First-principles data

DFT-r2SCAN predicts that a (010) slab of FeB-type TiSi (space group Pnma) (5.5 Å thick) has a work function of 4.12 eV.
DFT-r2SCAN gives the point defect Ca_{Y} in Ga1 N4 Sc1 Y2 (space group R-3m) (doped with 25% calcium) (remark: doubtful) a net spin magnetic moment per cell of 0.420 μ_B and a largest local magnetic moment (spin contribution) of 0.157 μ_B.
DFT-PBE gives a (100) slab of Bi2 Mg1 Ti1 Zr2 (space group Immm) (4.2 Å thick) a work function of 3.56 eV.
DFT-r2SCAN gives the point defect Ag_{Mo} (14-fold site) in Mo2 Ta3 W1 (space group Amm2) (doped with 12.5% silver) a lattice parameter a of 3.219 Å, a lattice parameter b of 4.620 Å, a c-axis lattice parameter of 13.55 Å, an average distance from the impurity site to the 14 nearest atoms of 2.979 Å and a relative change in volume per atom of 0.391 %.
DFT-PBEsol gives a (010) slab of Br4 In1 Rb1 (space group P2_1/c) (10.8 Å thick) a γ_surf of 0.02 J/m2.
DFT-PBE predicts that ordered Mg0.8Cd0.2S (space group R3m) has a bulk elastic modulus of 55 GPa.
DFT-PBE predicts that the (0001) surface of β-Si3N4 (space group P63/m) (4.4 Å film) has a valence band maximum below the vacuum level of 5.82 eV.
MACE-MPA-0+D3(BJ) (machine-learned potential) gives Sr2OsH6 (space group Fm-3m) an average volume per atom of 12.1 Å^3/atom.